First-principles data

* water-induced splitting of the Si–N linkage of Si(NH2)2F-NH2 (a molecular model of silicon nitride) in aqueous media, neat H₂O, associative path, 3 added explicit H₂O: r2SCAN-D4/SMD//B3LYP-D4 (remark: this method missed its lab check) ΔG of the product complex vs. separated reactants (25 °C) -80.1 kJ/mol
* dissociative attachment of a free electron to SCl2 (gas phase, products SCl⁻ and Cl): CCSD(T)//ωB97X-D3(BJ) (remark: not checked against measurements) thermodynamic energy threshold E_thr at 0 K 0.03 eV
* the gas-phase ion-pair formation e⁻ + BMeCl2 → BMeCl⁺ + Cl⁻ + e⁻: ωB97M-V//ωB97X-D3(BJ) (remark: not checked against measurements) thermodynamic energy threshold E_thr at 0 K 8.23 eV
* alpha-BeO, interstitial Mo atom (Mo_{i}), atoms exchanged with reservoirs of the pure elements: HSE06 (remark: a lower state may be missing; a hybrid suits this metal reservoir poorly; not checked against measurements) E_form at the VBM (q = -2) 29.99 eV, E_form at the VBM (q = -4) 46.31 eV
* amorphous indium gallium zinc oxide with an atomic ratio of In:Ga:Zn = 3:1:2, O atom (bonded to 3 In and 1 Zn; 3.48 Å from the defect) at interstitial H (charge -1; as a hydroxyl; nearest metals Ga at 2.3 Å, In at 2.7 Å, In at 2.7 Å, Zn at 3.1 Å and In at 3.2 Å): r2SCAN (remark: not checked against measurements; a learned potential made the glass; metals trap two of the electrons, and in HSE06 such forms are almost never as stable as charge +1; includes a lasting rearrangement of the glass; without the cell's charged background, about 0.2 eV higher per unit of positive charge; with the core hole its sign may differ) initial-state oxygen 1s core-electron binding energy minus its mean value in the film without defects 0.06 eV, initial-state O 1s core-level shift (CLS) from the same atom's binding energy in the pristine structure 0.29 eV
* sphalerite-structure AlN:Lu (50 at.% of cations), fully relaxed, single Al24Lu24N48 SQS: HSE06 on r2SCAN+rVV10 geometries (remark: not checked against measurements) relative energy with respect to the wurtzite phase 151.8 meV per formula unit
* amorphous InGaZnO4 (a-InGaZnO4), O atom (neighbours Ga at 1.89 Å (which has 4 O), Zn at 1.93 Å (4 O), In at 2.02 Å (4 O); 3.0 Å from the defect) at an O vacancy holding one H (charge 0; as H on metal; the missing O was bonded to 2 In, 1 Ga and 1 Zn; nearest metals In at 1.9 Å, In at 2.1 Å, Zn at 2.2 Å, Ga at 3.3 Å and Ga at 3.4 Å): LAK on r2SCAN geometries (remark: a learned potential made the glass; it may ionize in a larger cell; this form is never the stable one in HSE06) integrated s spin density within the atom's PAW sphere 0.004 electrons, atomic p spin population (PAW sphere) 0.056 electrons
* antiparallel PtSe2 homobilayer with an interlayer registry midway between AbC AcB and AbC BaC, stacking order: bottom → top, anions: uppercase, applied field: D/ε0 out of plane, positive direction: up, geometry: fixed: r2SCAN+rVV10 (remark: not checked against measurements) stacking energy ΔE_stack relative to the AbC AcB registry (applied out-of-plane field -2 V/nm) 23.95 meV per unit cell, stacking energy ΔE_stack relative to the AbC AcB registry (applied out-of-plane field -1 V/nm) 24.54 meV per unit cell, stacking energy ΔE_stack relative to the AbC AcB registry (applied out-of-plane field -0.4 V/nm) 24.87 meV per unit cell, stacking energy ΔE_stack relative to the AbC AcB registry (applied out-of-plane field 0 V/nm) 25.08 meV per unit cell, stacking energy ΔE_stack relative to the AbC AcB registry (applied out-of-plane field 0.4 V/nm) 25.29 meV per unit cell, stacking energy ΔE_stack relative to the AbC AcB registry (applied out-of-plane field 1 V/nm) 25.59 meV per unit cell
* CFCOH adsorbed on Ru(0001): optB88-vdW//rev-vdW-DF2 (remark: the same calculation in rev-vdW-DF2 missed its lab check on binding energies) ΔG_ads (harmonic approximation, 200 °C, 10 Pa) -2.95 eV, ΔG_ads (harmonic approximation, 300 °C, 10 Pa) -2.66 eV, ΔG_ads (harmonic approximation, 400 °C, 10 Pa) -2.38 eV
* SiO2-on-silicon system with (110) substrate orientation, Si dangling bond (backed by three Si, a centre of the Pb family) (charge +1; 1.3 Å into the Si from the interface; nearest its centre are Si at 0.0 Å, Si at 2.3 Å and Si at 2.3 Å) in a stack: PBEsol on HSE06 geometries (remark: atoms' shifts narrowly missed their lab check; one small model of the interface) initial-state O 1s XPS shift produced by the defect at a single atomic site 4.1 Å from its center 0.33 eV, initial-state Si 2p XPS shift produced by the defect at a single atomic site 4.2 Å from its center 0.30 eV
* transformation of H2O2 plus SiH2(OH)(GeH3) into H2O plus SiH2(OH)(OGeH3) under aqueous conditions, 1 molar in pure water, molecules treated as undissociated, explicit solvent omitted: ωB97M-V/C-PCM//B3LYP-D4 (remark: checked against only a few measurements) ΔG of reaction (25 °C) -458.6 kJ/mol
* chlorinated monoclinic HfO2(-111) slab with a terminal Cl density of 2.3 nm⁻² and a bridging Cl density of 6.9 nm⁻², bis(ethylcyclopentadienyl)ruthenium adsorbed, simulation cell cross-section 1.31 nm²: r2SCAN+rVV10 (remark: not checked against measurements; includes the strain of a crowded layer) non-dissociative adsorption energy (negative if bound) -0.72 eV
* (11-24)[1-100] symmetric tilt GB in hcp Hf: r2SCAN (remark: may include another fault beside the boundary; a lower structure may exist; may depend on the cell's size; the boundary is a wide layer) nearest-neighbor Hf-Hf distance (shortest) 2.99 Å
* 4H-SiC (P6_3mc), O–C defect pair (O_{i}–C_{Si}), 4H polytype, charge 0, on the Si site with 4 C at 1.88 to 1.89 Å and the C site with 4 Si at 1.88 to 1.90 Å, atom: O with 1 C at 1.42 Å and 2 Si at 1.61 to 1.96 Å, part of the defect: HSE06 ΔSCF on r2SCAN geometries (remark: such values missed their lab check) O 1s core-level shift with respect to O_C in the +2 charge state -2.08 eV
* gas-phase reaction HfCp2Cl2 + Si(OH)(NH2)3 → Hf(OSi(NH2)3)CpCl2 + CpH, second reactant: a molecular model of a silanol on nitride; surface modeled: silicon nitride: transition-state theory with Eckart tunneling on PBE0-D3(BJ)//ωB97X-D3(BJ) (remark: not checked against measurements; another of the model's groups binds in the highest saddle, which may lie too low) decadic logarithm of the reaction rate constant in cm³ per molecule per second at 100 °C in the high-pressure limit -21.3, decadic logarithm of the reaction rate constant in cm³ per molecule per second at 200 °C in the high-pressure limit -20.5, decadic logarithm of the reaction rate constant in cm³ per molecule per second at 300 °C in the high-pressure limit -19.9, decadic logarithm of the reaction rate constant in cm³ per molecule per second at 400 °C in the high-pressure limit -19.5
* dimerized Si(100)-(2×1) surface saturated with one H atom per dimer atom, reaction Si-H* + BuPO3H2 → Si-O2P(OH)Bu* + H2 (BuPO3H2 = butylphosphonic acid), supercell area 1.18 nm², p_gas = 10 Pa: transition-state theory on rev-vdW-DF2//r2SCAN+rVV10 (remark: not checked against measurements) decadic logarithm of the rate constant for release of the gaseous product from the surface in s⁻¹ at 250 °C 12.6
* YAG (Y3Al5O12), B substitutional on Al (B_{Al}), substitutional on Wyckoff site 24d with 4 oxygen atoms around it at a mean 1.77 Å, each species in equilibrium with its pure element: rev-vdW-DF2 with HSE06 band edges (remark: not checked against measurements) midgap formation energy 2.10 eV, energetically most favorable charge state, Fermi level halfway between VBM and CBM 0.00 e
* lone indium atom on a free-standing one-layer 1T-TiS2 membrane with two S vacancies, one in each face and as near each other as possible: r2SCAN+rVV10 (remark: not checked against measurements; the empty opening is metastable; assumes that the spin changes freely) trans-sheet penetration energy barrier measured from the as-landed position 1.82 eV
* addition channel of the gas-phase WOF4 + HCl reaction leading to W(OH)ClF4: transition-state theory with Eckart tunneling on PW6B95-D3(BJ)//ωB97X-D3(BJ) (remark: not checked against measurements; may be far slower at low pressure) decadic logarithm of the reaction rate constant in cm³ per molecule per second at 100 °C in the high-pressure limit -24.3, decadic logarithm of the reaction rate constant in cm³ per molecule per second at 200 °C in the high-pressure limit -22.0, decadic logarithm of the reaction rate constant in cm³ per molecule per second at 300 °C in the high-pressure limit -20.4, decadic logarithm of the reaction rate constant in cm³ per molecule per second at 400 °C in the high-pressure limit -19.3
* P21/c-phase Hf0.5Zr0.5O2 with 6.25% of cation sites Ga, 6.25% of cation sites Sc and 3.12% of O sites vacant to compensate charge, fully relaxed, single Hf14Zr14Ga2Sc2O62 SQS: PBEsol (remark: not checked against measurements; a more distorted form of the stress-free polar phase is lower) energy relative to the polar orthorhombic Pca2_1 phase -50.5 meV per formula unit
* the reaction MoF5* + B* → MoF4* + BF* on Mo(110) precovered with 23.2 B per nm², 1.12 nm² cell: r2SCAN+rVV10//rev-vdW-DF2 (remark: the same calculation in rev-vdW-DF2 missed its lab check on clean surfaces' barriers; the barrier may be too high, as the path starts above the reactants' lowest state; only an estimate, as no saddle converged) difference in gas-referenced transition-state energy between the covered and clean surfaces (covered − clean) 1.83 eV
* bond-switch-generated a-SiO2 of normal density, one H2O molecule, at the migration bottleneck of one glass model, inside a ring with 7 Si and 7 O members, centred 2.33 Å from the nearest atom before gas insertion, tightest contact 1.80 Å from guest H to host O: rev-vdW-DF2 on r2SCAN+rVV10 geometries (remark: not checked against measurements; the glass is a bond-switching model) permeation barrier (highest point on the lowest-barrier path through the glass, relative to the free gas) 0.37 eV, overall diffusion barrier along the optimal minimum-energy path (MEP) through the glass, referenced to the lowest-energy site 0.87 eV
* Ga-Zn-O in the amorphous phase (Ga:Zn at. ratio 1:2), O atom (bonded to 1 Ga and 3 Zn; to 1 Ga and 2 Zn without the defect; 2.95 Å from the defect) at an O vacancy (charge +2; the missing O was bonded to 2 Ga and 2 Zn; nearest metals Ga at 2.1 Å, Zn at 2.4 Å, Zn at 2.8 Å, Ga at 3.0 Å and Zn at 3.4 Å): r2SCAN (remark: not checked against measurements; a learned potential made the glass; includes a lasting rearrangement of the glass; without the cell's charged background, about 0.2 eV higher per unit of positive charge; with the core hole its sign may differ) initial-state oxygen 1s core-electron binding energy minus its mean value in the film without defects 0.14 eV, initial-state O 1s core-level shift (CLS) from the same atom's binding energy in the pristine structure 0.82 eV
* the gas-phase silylation AlF3 + SiH4 → Al(SiH3)F2 + HF: transition-state theory with Eckart tunneling on CCSD(T)//ωB97X-D3(BJ) (remark: not checked against measurements) decadic logarithm of the reaction rate constant in cm³ per molecule per second at 100 °C in the high-pressure limit -36.0, decadic logarithm of the reaction rate constant in cm³ per molecule per second at 200 °C in the high-pressure limit -31.0, decadic logarithm of the reaction rate constant in cm³ per molecule per second at 300 °C in the high-pressure limit -27.6, decadic logarithm of the reaction rate constant in cm³ per molecule per second at 400 °C in the high-pressure limit -25.2